Simulation summary

Compound, Case, Method, Remark, Result
amorphous Si3N4 with 4.3 NH2 and 4.3 NH per nm², "reaction [C5H7O2]* + Hf(MeCp)2Me2 → Me* + [C5H7O2]Hf(MeCp)2Me (Hf(MeCp)2Me2 = dimethylbis(methylcyclopentadienyl)hafnium) at a full inhibitor layer of acetylacetone (enol) (bound by Hacac + NH2* → C5H7O2* + NH3; 3.4 per nm²), 1.16 nm² cell", optB88-vdW//r2SCAN+rVV10, "not checked against measurements; from a constrained structure, not a true saddle; its edge-sharing tetrahedra may be unusually reactive; one patch of a glass that a learned potential made; the slab has a lower form", transition-state energy (relative to the separated reactants) 3.36 eV; activation barrier (from the adsorbed state) 4.35 eV
"SiOCH, modeled as methylated amorphous SiO2 with 2.8 Si-CH3 and 1.4 OH per nm²", "reaction O-H* + Ru(acac)2(CO)2 → O-Ru(acac)(CO)2* + Hacac (Ru(acac)2(CO)2 = bis(acetylacetonato)dicarbonylruthenium) at a full inhibitor layer of (dimethylamino)trimethylsilane (bound by SiMe3(NMe2) + H* → SiC3H9* + C2H7N; 0.7 per nm²), 1.45 nm² supercell", HSE06-D3(BJ)//r2SCAN+rVV10, "not checked against measurements; from a constrained structure, not a true saddle; one patch of a glass that a learned potential made; the slab may have a lower form; the top may be a constrained point on the way into the layer", "transition-state energy (relative to the separated reactants) 1.19 eV; shift of the transition-state energy by the inhibitor (inhibited less uninhibited surface, each at its best site) 1.13 eV"